compound; space group; case; functional; remark; Re defect site moment along the supercell's total magnetic moment [μ_B]
RuAl; Pm3̄m; Re_Ru center; RPBE; it's magnetic in only some functionals; 0.00
Ag; Fm3̄m; Re_Ag center; RPBE; it's magnetic in only some functionals; 2.02